Calculated properties

Within r²SCAN+rVV10, the platinum disulfide (0001)/cubic gallium nitride (110) interface is found to have a separation work of 0.56 J/m2, a shortest interatomic distance across the interface of 2.56 Å and an interface dipole of -0.25 eV. Ru2Si in contact with silicon (110), with C segregation was studied in r2SCAN, where its areal energy density of the interface equals -0.06 J/m2. a beryllium telluride (110)/gallium arsenide (110) heterostructure was studied in r²SCAN+rVV10 with dielectric-dependent hybrid r²SCAN band edges, where its valence band discontinuity ΔEv (positive if higher in BeTe) equals -0.40 eV. niobium in contact with aluminum phosphide (001) was studied in r2SCAN, where its areal energy density of the interface equals -0.28 J/m2. Within r²SCAN+rVV10 with HSE06 band edges, a triiron aluminide (100)/barium zirconate (100) stack (remark: this method failed a lab check: a barrier's change between two metals on one substrate) is found to have a Schottky barrier height for electrons of 1.41 eV and a Schottky barrier height for holes of 3.27 eV. Within r²SCAN+rVV10 with HSE06 band edges, a GeAsSe (001)/indium oxide (100) heterostructure is found to have a valence band discontinuity ΔEv (positive if higher in GeAsSe) of 0.96 eV and a conduction band discontinuity ΔEc (positive if higher in GeAsSe) of 0.64 eV. a tungsten (110) contact to monolayer arsenene was studied in r²SCAN+rVV10 with HSE06 band edges (remark: the sheet didn't stay whole; this method failed a lab check: a barrier's change between two contacts, against spectra), where its Schottky barrier height for electrons equals 1.096 eV and its Schottky barrier height for holes equals 1.009 eV. a Lu0.6Hf0.4O1.7/gallium nitride stack was studied in r²SCAN with hybrid band edges (remark: a learned potential made the glass; this method failed a lab check: barrier for electrons), where its conduction band discontinuity ΔEc (positive if higher in Lu0.6Hf0.4O1.7) equals 1.652 eV. substitutional Sc on the Co site at the CoSi2(001)/Si(001) interface with a half-filled Co layer (0.84×10¹⁴ cm⁻²) was studied in r2SCAN (remark: another sort of site lies lower; the contact is strongly strained; an idealized interface; this method failed its lab check), where its E_seg (relative to bulk CoSi2) equals -2.32 eV. Within r²SCAN+rVV10, the iron monosilicide (110)/magnesium scandium sulfide (110) interface is found to have a separation work of 1.15 J/m2, a shortest interatomic distance across the interface of 2.21 Å and an interface dipole of 1.17 eV. Within r²SCAN+rVV10 with HSE06 band edges, silver (001) deposited on corundum-structured alumina (0001) is found to have a Schottky barrier height for electrons of 4.95 eV. Experiment gives Ag on Al2O3 a Schottky barrier for electrons of 2.71 eV (film, 77 K, thermally grown AlOx, 2.5 nm, Fowler-Nordheim tunnelling onset). the ScRh3 (110)/rhombohedral lanthanum aluminate (10-14) interface was studied in r²SCAN+rVV10 (remark: this method failed a lab check: work of separation), where its separation work equals 2.06 J/m2.